Calculated properties

amorphous SiO2 surface carrying 4.1 × 10¹⁴ OH/cm², loss peak (mostly the O-H stretch of OH bonded to Si) in the infrared difference spectrum (after less before, reacting groups only, field normal to the surface, 20 cm-1 line width) of the step O-H* + SiMe3(NC4H8) → O-SiMe2(NC4H8)* + CH4, cell area 1.5 nm² by r²SCAN+rVV10 (remark: not checked against measurements; one small patch, and a learned potential made the glass; the product may have lower forms) -> infrared intensity lost (per cell, as that of one line of the same height) 110 km/mol